First-principles data

Formula	Case	Method	Remark	ΔE‡ relative to the adsorbed reactants [eV]	Energy of the transition state with respect to the infinitely separated reactants [eV]	E(TS) − E(adsorbed products) [eV]
SiO₂(101) (α-cristobalite, 4.9 single silanols/nm²)	reaction O-Sn(tBu)(NMe2)2* + NH3 → O-Sn(tBu)(NH2)(NMe2)* + HNMe2 (co-reactant's ligand exchange; following O-H* + Sn(tBu)(NMe2)3 → O-Sn(tBu)(NMe2)2* + HNMe2; the grafted Sn is bonded to one O of the surface), lateral cell size 1.63 nm²	HSE06-D3(BJ)//r2SCAN+rVV10 with a ωB97M-V cluster correction	r2SCAN+rVV10 missed its lab check on barriers; a lower path may exist	1.01	0.35	0.77